Computed values

When Li2B2Se3S in C2, #5 is calculated with RPA@r2SCAN, the energy of mixing from LiBSe2 and LiBS2 in the I-42d structure is 4.861 meV/atom.

When Li2B2SeS3 in C2, #5 is calculated with HSE06, the energy of mixing from LiBSe2 and LiBS2 in the I-42d structure is 3.076 meV/atom and the hole mass (harmonic mean over directions) is 0.447 m_e.